| Crystal | Functional | Remark | 0 K thermochemical threshold energy [eV] |
|---|---|---|---|
| gas-phase dissociative ionization e⁻ + SiMe2(iPr) → SiMe2⁺ + iPr + 2 e⁻ | ωB97M-V//ωB97X-D3(BJ) | not checked against measurements | 9.97 |
| gas-phase dissociative ionization e⁻ + Ti(NEtMe)2 → Ti(NEtMe)⁺ (rearranged) + NEtMe + 2 e⁻ | PBE0-D3(BJ)//ωB97X-D3(BJ) | not checked against measurements | 9.09 |